Calculated properties

Rb2PdBr3I [Amm2] was studied in PBEsol+DMFT, where its maximum dynamically screened moment of a d shell in the paramagnetic state equals 0.014 μB and its max. d-shell μ_inst equals 0.785 μB.
A sheet of NbOBr2 [C2] (2 layers) was studied in rVV10, where its energy of cleavage equals 0.31 J m⁻².
Hf2Ti3Nb3C4 [P3m1] was studied in hybrid DFT (HSE06), where its density of states within about 0.4 eV of the Fermi energy equals 0.510 states/eV per atom.
Within hybrid DFT (HSE06), a (001) film of Co2PtNi2 (~8 Å thick ({110} of the parent tetragonal lattice)) is found to have an electron work function of 3.93 eV.
Pb3Zn2S2Te3 [Cm] was studied in DFT (PBEsol), where its cell volume per atom equals 29.6 Å³ per atom.
Within DFT (r2SCAN), the Pd3Se2 (100) surface [Cmcm] (7.1 Å thick film) is found to have a ⟨dNN⟩ of 2.470 Å, a slab thickness d between the centres of the outermost atoms of 5.796 Å and a shortest nearest-neighbor distance of 2.449 Å.
the Ti7Ni6 (10-11) surface [R-3m] (4.1 Å thick film) was studied in DFT (PBEsol), where its density of states within about 0.2 eV of the Fermi energy equals 1.646 states/eV per atom.
Within hybrid DFT (HSE06), the neutral La vacancy (V_La) in La2Zn4SnGe3 [P-4m2] (30 atoms per supercell) is found to have a density of states within about 0.4 eV of the Fermi energy of 0.189 states/eV per atom.
Within revTPSS, a substitutional Nb impurity at the Al site (Nb_Al) in β-silver aluminate (1 out of 8) (remark: doubtful: it includes the strain energy of another functional's geometry) is found to have a substitutional energy of 2.03 eV.
Within r²SCAN+D3(BJ), vanadium(II) bromide (VBr2) [P-3m1] (remark: not the ground state) is found to have a highest spin moment of any atom of 2.719 μB.
Within DFT (PBEsol), the (001) surface of Mg2Y6C [C2/m] (11.4 Å film) is found to have an electron work function of 3.67 eV.
the Hf2AlN (11-20) surface [R-3m] (9.5 Å thick film) was studied in DFT (r2SCAN), where its density of states within about 0.2 eV of the Fermi energy equals 0.387 states/eV per atom.
Within DFT (PBEsol), the (100) surface of gallium oxide (Ga2O3) [Pbcn] (7.4 Å thick film) is found to have a valence band maximum below the vacuum level of 6.61 eV.
Within r²SCAN+rVV10, a substitutional Ca impurity at the Y site (Ca_Y) in yttrium tetraboride (YB4) [P4/mbm] (1 out of 8) is found to have a substitutional energy of 0.99 eV.
A sheet of SiSbSe3 [R-3] (1 layer) was studied in PBEsol+D3, where its valence band maximum below the vacuum level equals 5.20 eV.
Within hybrid DFT (HSE06), Sc6ZnTe2 [P-62m] is found to have a density of states within about 0.4 eV of the Fermi energy of 0.748 states/eV per atom.
Within hybrid DFT (HSE06), BaSrPd2P2 [P-3m1] (remark: doubtful: it includes the strain energy of another functional's geometry) is found to have a formation energy of -1.10 eV atom⁻¹.
the BaCaZn2Sn2 (11-20) surface [P-3m1] (4.7 Å thick film) was studied in DFT (PBEsol), where its calculated VBM–CBM gap equals 0.00 eV.
LaPbO [P4/nmm] was studied in rev-vdW-DF2, where its cell volume per atom equals 24.0 Å³ per atom.
YScCuS2Te2O14 [P1] was studied in optPBE-vdW (remark: doubtful: it includes the strain energy of another functional's geometry), where its mixing energy relative to Y2CuS2Te2O14 and Sc2CuS2Te2O14 in the P-1 structure equals 18.20 meV atom⁻¹.
A (11-20) film of Rb3HCl2 (approx. thickness: 9 Å, orientation: {110} (parent cubic basis), substitution: Cs for outermost Rb) was studied in hybrid DFT (HSE06), where its calculated VBM–CBM gap equals 3.57 eV.
Within DFT (r2SCAN), HfSnO4 [P2/c] is found to have a cell volume per atom of 12.1 Å³ per atom.
Within DFT (r2SCAN), the CoPtNiAl (11-20) surface [R3m] (4.0 Å thick film) is found to have a net spin moment of 0.61 Bohr magnetons per atom.
Within r²SCAN-L, the neutral Al vacancy (V_Al) (next to 3 As and 1 P) in Ga3Al3P4As2 [Cm] (36-atom simulation cell, with respect to the elemental phases) (remark: doubtful: it includes the strain energy of another functional's geometry) is found to have a defect formation enthalpy ΔHf of 4.26 eV.